Computed values

r2SCAN+rVV10//rev-vdW-DF2 gives the reaction Rh(CH2CHCHCH2)(Cp)* → Rh(Cp)* + CH2CHCHCH2* on Rh(211) precovered with 11.2 H per nm² (1.78 nm² cell) (remark: the same calculation in rev-vdW-DF2 missed its lab check on clean surfaces' barriers; the slab's lower magnetic state isn't used; it binds differently on the clean surface) an E_TS(covered) − E_TS(clean), both relative to the gas phase of 0.89 eV.
r2SCAN+rVV10 gives a surface O atom (bonded to Si, and to Al of the adsorbate; 0.5 Å below the adsorbate-free surface's top heavy atom) beside the adsorbed product of the step O-H* + AlMe3 → O-AlMe2* + CH4 on dehydrated a-SiO2 (strained, exposed Si sites, 1.4 free OH nm⁻²) (coverage 0.69 per nm²) (remark: one small patch, and a learned potential made the glass; the surface is metastable, as it has a lower form; the product may have lower forms) an oxygen–silicon bond length of 1.59 Å and an interatomic distance of the O-Al bond (substrate to adsorbate) of 1.74 Å.
DD-r2SCAN gives a nitrogen-for-oxygen substitution next to a zinc vacancy defect in OZn (net spin 0 μB at charge +3 and 1 μB at charge +2, in a metastable form at charge +2) (remark: it has rearranged away from the named sites; the same atoms are lower as another defect; one charge is never the lowest (negative U)) a mass-weighted atomic displacement between the relaxed +3 and +2 charge states of 3.90 amu^½ Å and a largest atomic displacement between the +3 and +2 charge states of 0.26 Å.
HSE06 (partly with r2SCAN force constants) + T-matrix gives a titanium-for-aluminum substitution in AlN (charge -1, 2 unpaired electrons) (remark: not checked against measurements; the defect's scattering is probably a little low; a charged defect's resonance can depend on the cell's size; leaves out scattering by the defect's spin or reorientation) a f_res,min from the phonon scattering phase shifts, sharp or broad resonance of 3.4 THz.
PBEsol ΔSCF on r2SCAN+rVV10 geometries gives a Si atom (in Cl3Si; bonded to 3 Cl, and to 3 W of the surface) of the adsorbed product of the step SiCl4 → SiCl3* + Cl* on bare (110)-oriented tungsten surface (coverage 0.88 per nm²) (remark: its lab check passed, but had no case like this; the product may have lower forms) a BE(Si 2p3/2) relative to the Fermi edge with single-line experimental calibration of 101.29 eV.
DFT-r2SCAN predicts that ZnTe (F-43m) (in shear on (111) along [1-10], other stresses relaxed) has a lowest vibrational frequency of a small supercell strained 35% in shear (rigid translations removed, imaginary shown as negative) of 1.12 THz.
DFT-HSE06 gives a Si dangling bond (backed by two Si and one Ge, a model of the Pb1 centre) near the interface of SiO2/Si0.75Ge0.25(001) strained to Si (1.0 Å into the Si0.75Ge0.25 from interface 1, total charge -1, reaction: Si-H → bare Si + H in a nearby bond) (remark: one path at one site in one model; the products have a lower arrangement; this method missed its lab check) a reverse energy barrier of 0.32 eV.
TASK on r2SCAN geometries predicts that InGaZnO4 (R3m) with Ce on 11.1% of the Zn sites (1.4×10²¹ cm⁻³) (crystal with Ga and Zn in separate layers, periodic array of neutral dopants, at the undoped r2SCAN lattice, no spin-orbit coupling) (remark: not checked against measurements) has a Fermi energy measured from the bottom of the conduction band in the dopant-free host with as many added electrons and a uniform neutralizing background of 1.261 eV.
DFT-r2SCAN predicts that antimony solute at the Σ5 (310)[001] coincidence-site-lattice symmetric tilt boundary in bcc molybdenum (substituting on the most compressed Mo site, one solute atom per 0.78 nm²) (remark: this method missed its lab check) has a dopant or impurity segregation energy, bulk Mo substitutional site as zero (negative if trapped) of 0.02 eV.
DFT-r2SCAN gives rhenium diffusion by exchange with a vacancy in Zr (P6_3/mmc) (on Zr's site, paired with a vacancy of Zr) (remark: this method missed its lab check on differences between solutes) a Q with thermal equilibrium vacancies of 3.08 eV and an extrinsic diffusion activation energy (fixed vacancy concentration) of 0.78 eV.
r2SCAN ΔSCF on r2SCAN+rVV10 geometries gives a surface N atom (bonded to 5 Ti, and to Ti of the adsorbate; level with the adsorbate-free surface's top heavy atom) beside intact adsorbed TiF4 on clean (100)-oriented TiN surface (coverage 0.86 per nm²) (remark: its lab check passed, but had no case like this) a BE(N 1s) relative to the Fermi edge with single-line experimental calibration of 397.63 eV, a N 1s BE shift from the substrate signal of 0.42 eV, a N 1s core-level shift excluding final-state screening, relative to the same line of the substrate of 0.34 eV and a final-state contribution to the N 1s core-level shift relative to the substrate peak of 0.08 eV.
LAK with a full core hole on r2SCAN geometries gives an O atom (neighbours Zn at 1.99 Å (which has 4 O), Zn at 2.00 Å (4 O), Zn at 2.07 Å (4 O), In at 2.33 Å (6 O), In at 2.34 Å (6 O)) in amorphous In-Zn oxide (In:Zn = 1:5) (defect-free, quenched sample 5, 1 eV broadening, energy scale calibrated to ZnO's measured peak) (remark: such values missed their lab check; a learned potential made the glass) a photon energy at which the O K-edge absorption cross section first reaches 0.25 Mb of 532.15 eV, an O K-edge absorption centroid position in the 528–548 eV window of 538.19 eV, an O K-edge NEXAFS peak position (1st of 4) of 533.7 eV, an O K-edge NEXAFS peak energy (2nd peak out of 4) of 535.7 eV, an E_peak (O K-edge absorption, peak 3 of 4) of 537.7 eV and a photon energy of the 4th of 4 absorption maxima at the oxygen K edge of 544.9 eV.